a slab model of the orthorhombic Pca21 ZrO2 (111) surface (free-standing, 5 cation layers) (polar axis: c, biaxial strain: +3%, adsorbates: none) was studied in LDA on r2SCAN+rVV10 geometries (remark: not checked against measurements), where its energy of the equally strained crystal that it was cut from relative to the bulk monoclinic (P21/c) phase without strain equals 137.1 meV per cation and its vacuum level at the polarization's positive face minus that at its negative face equals -0.34 eV.
the gas-phase dissociative electron attachment e⁻ + SnCl3(OMe) → SnCl3 + OCH3⁻ was studied in r2SCAN-D4//ωB97X-D3(BJ) (remark: not checked against measurements), where its thermochemical threshold energy at 0 K equals 1.39 eV.
Within harmonic transition-state theory on r2SCAN+rVV10//rev-vdW-DF2, breakdown of CCHCHCCCO already adsorbed on iridium (211) into CCHCHCC* and CO* (remark: the same calculation in rev-vdW-DF2 missed its lab check on barriers) is found to have a log10 of the forward rate constant in s⁻¹ (200 °C) of 10.2, a log10 of the forward rate constant in s⁻¹ (300 °C) of 10.8, a log10 of the forward rate constant in s⁻¹ (400 °C) of 11.3 and a log10 of the backward rate constant in s⁻¹ (300 °C, per site at unit coverages) of -3.5.
Within HSE06 on r2SCAN+rVV10 geometries, wurtzite Al0.67Sc0.33N alloyed with Gd at 12.5% of the cation sites (0 GPa, one Al26Sc16Gd6N48 quasirandom supercell, spatially uniform +P to −P switching through P6_3/mmc) (remark: not checked against measurements) is found to have a switching barrier of 111.6 meV per formula unit.